With r²SCAN with HSE06's shift, we obtain for a-Y₀.₆₇La₀.₃₃O₁.₅ (remark: a learned potential made the glass) a theoretical band gap energy by the Tauc method of 5.03 eV and a refractive index (633 nm) of 2.016.
With r²SCAN+rVV10, we obtain for a-In₀.₅₁Sn₀.₄₉O₁.₇₅ (remark: a learned potential made the glass) a mass density ρm of 6.808 g/cm3, a Young's modulus (Y) of 121 GPa, an average cation coordination of 5.75, an average bond length of 2.112 Å and an E_form of -1.77 eV/atom.
With r²SCAN, we obtain for a-Si₀.₅₅B₀.₃₇Ca₀.₀₈O₁.₇₃₅ (remark: a learned potential made the glass) an ε(0) of 4.54.
Calculations on a-Ge₀.₁₈Te₀.₈₂ with r²SCAN with HSE06's shift (remark: a learned potential made the glass) yield a refractive index (1550 nm) of 4.425.
With r²SCAN+rVV10, we obtain for amorphous Sn70Zn25Si5 oxide (remark: a learned potential made the glass) a mass density ρm of 6.109 g/cm3, a Young's modulus (Y) of 109 GPa, an average cation coordination of 5.43, an average bond length of 2.036 Å and an E_form of -1.77 eV/atom.
Calculations on amorphous silicon zirconium oxynitride (Zr/(Si+Zr) = 0.17, N/(N+O) = 0.81) with r²SCAN with HSE06's shift (remark: a learned potential made the glass) yield a theoretical band gap energy by the Tauc method of 3.70 eV and a refractive index (633 nm) of 2.086.
Calculations on amorphous Sn42Ga29In15Zn14 oxide with r²SCAN (remark: a learned potential made the glass) yield an ε(0) of 14.1.
Calculations on a-Ge₀.₁₉Sb₀.₄₉Te₀.₃₂ with r²SCAN+rVV10 (remark: a learned potential made the glass) yield a mass density ρm of 5.936 g/cm3, a Young's modulus (Y) of 31.5 GPa, a mean coordination number of 3.02, an average bond length of 2.808 Å and an E_form of 0.0791 eV/atom.